{"compound": "a free-standing (011) film of 8 cation layers cut from polar orthorhombic (Pca21) ZrO2", "system": "polar axis c, at -3% biaxial strain, with 1 × (OH⁻ added on the positive face and H⁺ added on the negative face) per 36 Å² cell", "method": "r2SCAN on r2SCAN+rVV10 geometries", "remark": "not checked against measurements; it may have no barrier to the lower form; only metastable", "specific surface energy (mean of both faces, relative to the equally strained crystal and free H2O at 0 K) [J m-2]": 1.05, "energy relative to the bulk monoclinic (P21/c) phase without strain and free H2O at 0 K [meV per cation]": 424.6}
{"compound": "free-standing (-111) slab of monoclinic (P21/c) HfO2 with 5 cation layers", "system": "with 2 H2O taken up on each face per 44 Å² cell", "method": "r2SCAN on r2SCAN+rVV10 geometries", "remark": "the same calculation in r2SCAN+rVV10 missed its lab check", "specific surface energy (mean of both faces, relative to the crystal and free H2O at 0 K) [J m-2]": 0.22, "[E(slab + n H2O) − E(bare slab) − n E(H2O)]/n [eV]": -1.416}
{"compound": "free-standing (110) slab of monoclinic (P21/c) Hf0.5Zr0.5O2 with 8 cation layers", "system": "Hf and Zr in alternate planes, with 3 × (O replaced by NH) on each face per 38 Å² cell", "method": "r2SCAN+rVV10", "remark": "not checked against measurements", "specific surface energy (mean of both faces, relative to the crystal and free NH3 and H2O at 0 K) [J m-2]": 3.19, "E − E_ref (ref.: bulk monoclinic P21/c with isolated NH3 and H2O at 0 K) [meV per cation]": 951.2, "energy of the uncleaved crystal above the bulk monoclinic phase (space group P21/c) [meV per cation]": 0.4, "formation energy per NH replacing one O of the pristine slab, using NH3 and producing H2O (negative if favorable) [eV]": 1.102}